First-principles data

When a Si atom (bonded to 2 H and 2 I) of intact adsorbed SiH2I2 on a-Al$_2$O$_3$ with F coverage of 7.2 nm⁻² (adsorbate coverage of 0.90 per nm²) is calculated with HSE06 ΔSCF on r2SCAN+rVV10 geometries (remark: its lab check passed, but had no case like this; one small patch, and a learned potential made the glass; the surface is metastable, as it has a lower form), the Si 2p3/2 core-level binding energy (CLBE, from the surface's pre-adsorption vacuum level, aligned to one measured peak) is 108.19 eV.
When a surface Si atom (bonded to 3 Si, and to Zr of the adsorbate; 0.3 Å above the adsorbate-free surface's top heavy atom) beside reacted ZrCl4 (split into Cl3Zr (on Si) and Cl (on Si)) on bare Si(111), with adatoms and rest atoms (2×2) (coverage 0.65 per nm²) is calculated with HSE06 ΔSCF on r2SCAN+rVV10 geometries (remark: its lab check passed, but had no case like this; the real surface's full reconstruction is left out; other products may be lower), the Si 2p3/2 core-level binding energy (CLBE, from the surface's pre-adsorption vacuum level, aligned to one measured peak) is 104.57 eV and the Si 2p3/2 core-level shift with respect to the substrate line is 0.47 eV.
We ran PBEsol ΔSCF on r2SCAN+rVV10 geometries on a surface Si atom (bonded to 3 N, and to O of the adsorbate; 0.3 Å below the adsorbate-free surface's top heavy atom; Si-N 1.61 to 1.78 Å, Si-adsorbate O 1.83 Å) beside intact adsorbed hexafluoroacetylacetone (enol) on bare (0001)-oriented β-Si$_3$N$_4$ surface (adsorbate coverage of 0.67 per nm²) (remark: its lab check passed, but had no case like this; the surface is metastable, as it has a lower form; at best metastable, as a reacted form is lower) and found that its Si 2p3/2 core-level binding energy (CLBE, from the surface's pre-adsorption vacuum level, aligned to one measured peak) is 107.26 eV and its Si 2p3/2 core-level shift with respect to the substrate line is 0.53 eV.
When a surface Si atom (bonded to 3 C, and to S of the adsorbate; 0.1 Å above the adsorbate-free surface's top heavy atom) beside reacted EtSH (split into C2H5S (on Si) and H (on C)) on bare 4H-SiC(11-20) (adsorbate coverage of 0.93 per nm²) is calculated with HSE06 ΔSCF on r2SCAN+rVV10 geometries (remark: its lab check passed, but had no case like this; other products may be lower), the Si 2p3/2 core-level binding energy (CLBE, from the surface's pre-adsorption vacuum level, aligned to one measured peak) is 105.48 eV and the Si 2p3/2 core-level shift with respect to the substrate line is -0.09 eV.